Calculated properties

| Crystal | Space group | Case | Functional | Remark | Result |
|---|---|---|---|---|---|
| wurtzite AlN | P6$_{3}$mc | magnesium–calcium complex (Mg$_{\mathrm{Al}}$–Ca$_{\mathrm{Al}}$), minimum-energy configuration at every charge state | r²SCAN | the spin is unsure; its two charges lie on unlike sites or axes; not checked against measurements | (0/−1) charge transition level above the VBM 0.50 eV; ∂(ε(0/-1) − E$_{VBM}$)/∂P 0 meV/GPa; pressure dependence of the (0/-1) level depth below E$_{C}$, d(E$_{C}$ − E$_{T}$)/dP 42 meV/GPa |
| SnO$_{2}$ bulk phase | P42/mnm | etch reaction SnO2(s) + 4 CH3SH(g) → Sn(SCH3)4(g) + 2 H2O(g) | ωB97M-V//r²SCAN+rVV10 | only r2SCAN+rVV10 has a lab check's verdict | energy of the overall reaction per atom removed 0.34 eV |
| the reaction Mo((CH3)3CN)2(N(CH3)2)2* → Mo((CH3)3CN)2(CH3NCH2)(N(CH3)2)* + H* on Mo(321) precovered with 7.8 O per nm² | - | 1.67 nm² cell | r²SCAN+rVV10//rev-vdW-DF2 | the same calculation in rev-vdW-DF2 missed its lab check on clean surfaces' barriers; the layer rearranges into a higher form than its reference, and a lower one may exist | energy of the activated complex relative to the reactant in the gas phase -2.44 eV |
| InGaZnO$_{4}$ in the amorphous phase | - | O atom (neighbours Ga at 1.86 Å (which has 4 O), In at 2.06 Å (5 O), In at 2.21 Å (6 O)), no defects, quench no. 8, restructured to lower energy, spectral broadening 1 eV, energy calibration based on the experimental peak position of ZnO | r²SCAN with a full core hole | such values missed their lab check; a learned potential made the glass | leading-edge position of the O K-edge XAS at σ$_{abs}$ = 0.25 Mb 531.38 eV; E$_{centroid}$ (O K-edge XAS, 528–548 eV) 538.66 eV; O K-edge NEXAFS peak position (1st of 3) 532.9 eV; E$_{peak}$ (O K-edge XAS, 2nd of 3 peaks) 537.9 eV; O K-edge absorption peak energy (3rd of 3 peaks) 546.2 eV |
| GaSb | F-43m | in shear on (111) along [-1-12], other stresses relaxed | r²SCAN | - | stiffness of the softest long-wavelength acoustic mode at a shear strain of 24.5% 5.6 GPa |
| bare Ru(0001) | - | band of the antisymmetric Si-Cl stretch of Cl bonded to Ru and Si (one mode per cell) at the reacting site after the step SiCl4 → SiCl3* + Cl*, 1.0 nm² cell | r²SCAN+rVV10 | such values missed their lab check in r2SCAN+rVV10; the product may have lower forms | harmonic frequency ω 376 cm^-1 |
| cubic W | Pm$\bar{3}$n | migration of the palladium interstitial | RPBE on r²SCAN geometries | not checked against measurements | formation energy of the highest transition state for Pd migration, referenced to bulk Pd 7.55 eV |
| thermal ALD of iridium on the Ir(100) surface by sequential exposure to dicarbonyl(cyclopentadienyl)iridium(I) and NH$_{3}$ | - | doses: 10 Pa for 2 s then 100 Pa for 10 s, with 5 s purges | a mean-field microkinetic model on rev-vdW-DF2 (worse than guessing on published processes) | this model missed its lab check; the precursor already loosens a ligand as it lands; the model has no sink for the precursor's carbon, so any that stays limits growth; no growth of Ir, with solid C favoured; that may be false, as this functional puts deposition too far uphill | net Ir growth per cycle at 100 °C 0.00 atoms/nm²; net Ir growth per cycle at 200 °C 0.0080 atoms/nm²; net Ir growth per cycle at 300 °C 0.017 atoms/nm² |